Simulation summary

Within PBEsol, the band of the antisymmetric C-H stretch of CH3 bonded to Si (6 modes per cell) at the reacting site before the step O-SiMe3* + MoO2Cl2 → O-MoO2Cl* + SiMe3Cl (earlier: SiMe3(NMe2) binds at O-H and loses NMe2 as HNMe2) on α-cristobalite SiO2(101) with 4.9 single silanols per nm² (1.6 nm² cell) (remark: not checked against measurements) is found to have an IR intensity per cell with the field normal to the surface of 7.8 km/mol.